Simulation summary

Formula  Space group  Case  Method  Remark  Electron effective mass [electron masses]
Cu2N2C2SO  Pm  -  TASK  -  0.99
CdHg2Zn2S5  R3m, No. 160  external pressure of 4 GPa  DFT (r2SCAN)  -  0.12
Si2GeC3  Cm, No. 8  (100)-plane biaxial strain: +1.6%  DFT (r2SCAN)  doubtful  0.39
K3NaAu2Sb2  Pm, No. 6  -  v2-sregTM  -  0.28
CdCu2I4  I-42m, No. 121  -  DFT-LDA  -  0.19
KBi2NbO6  R3, No. 146  -  LAK  doubtful  1.11
rhombohedral LaGaO3  -  shear strain of +3.6% between the [0001] and [1-100] directions  DFT (r2SCAN)  -  0.47
AlGaP2Te4Se4  P1, No. 1  +0.5% uniaxial strain parallel to [100]  GLLB-SC  -  0.66
Ba2SnTe3  C2/c  -  DFT (r2SCAN)  doubtful  0.31
C2H8ClN5O  P-1, No. 2  -4.5% uniaxial strain parallel to [001]  optB86b-vdW  doubtful  3.93
BeCd5S4Te2  P3m1, No. 156  -  hybrid DFT (HSE06)  -  0.16
AlPO4  P6422  +2% biaxial strain in the (0001) plane  DFT (PBEsol)  -  0.54